Calculated properties

* ScHf5 in P-62m, under 3 GPa: DFT-PBE a 5.513 Å, cell parameter along the c axis 5.001 Å, density ρ 11.83 g/cm3, mean nearest-neighbour distance 3.099 Å, shortest bond length from Hf to its first coordination sphere 3.094 Å, maximum first-shell Hf–neighbour separation r_max 3.234 Å